First-principles data

hydrogen interstitial defect in amorphous In-Ga-Zn oxide of metal composition In:Ga:Zn = 5:1:6, charge: -1, geometry: hydroxyl, O–Zn: 2.03 Å, O–In: 2.29 Å, H to next O: 1.82 Å by r2SCAN (remark: a learned potential made the glass; this method's wavenumbers just missed their lab check) → harmonic O–H bond-stretching wavenumber 3255 cm⁻¹, O–H bond length 0.988 Å, net Bader charge of H 0.59 e
CHN4⁻ anion in water, singlet; ligand, in any protonation state: tetrazolate by B3LYP-D4/C-PCM with no outer waters → highest harmonic vibrational frequency 3254 cm⁻¹
substitutional Ni at the Al site 2.2 Å below the Al/Rh-terminated RhAl(110) surface by RPBE on rescaled rev-vdW-DF2 geometries (remark: the same calculation in rev-vdW-DF2 missed its lab check on pure metals) → Ni-for-Al replacement energy (reference states: ferromagnetic solid for Ni, elemental solid for Al) 2.19 eV, segregation energy relative to the equivalent site 4.3 Å below the surface (negative if this site is favored) 0.09 eV
gas-phase proton-transfer reaction SiHCl3 + CH3CH(CH3)OH → SiHCl2OCH(CH3)2 + HCl by PW6B95-D3(BJ)//ωB97X-D3(BJ) (remark: the same calculation in ωB97M-V missed its lab check on activation energies) → enthalpy of activation at 298 K (singlet pathway, from separated reactants) 39.1 kJ mol⁻¹
EtCOOH adsorbed on TiN(111), with a full layer of O in the places of the next N, and H on one O in three, molecular adsorption, coverage 1.08 nm⁻² by r2SCAN+rVV10 (remark: an idealized termination) → deformation energy of the substrate 0.10 eV, deformation energy of the adsorbate 0.15 eV, interaction energy between the distorted adsorbate and distorted surface -1.30 eV, nonlocal dispersion contribution to the adsorption energy -0.32 eV
amorphous In-Ga-Zn oxide (In:Ga:Zn = 2:2:1), Ga atom (bonded to 4 O at 1.83 to 1.90 Å), defect-free, quenched sample 8 by HSE06 on r2SCAN geometries (remark: such values missed their lab check; a learned potential made the glass) → gallium-71 quadrupolar coupling C_Q -13.8 MHz
the reaction Ti(N(CH3)2)4(g) + 2 SiH2Cl2(g) → TiSi2(s) + 4 CH3NCH2(g) + 2 H2(g) + 4 HCl(g) by ωB97M-V with measured sublimation enthalpies and rev-vdW-DF2's formation energy of the solid (remark: this method missed its lab check) → heat of reaction at 298 K (ΔH) 6.55 eV
perovskite SrTiO3 with 3 Ba for Sr in 4 formula units, lowest arrangement found, (001) film at +3% biaxial strain, space group Pmm2, pseudocubic axes a ≤ b by LDA (remark: not checked against measurements; for one orientation of the dopants) → unit-cell edge length a 4.042 Å, unit-cell dimension b 4.042 Å, cell length c 3.838 Å, volume per f.u. 62.72 Å^3, average bond angle at the anions bridging octahedra 170.8 degrees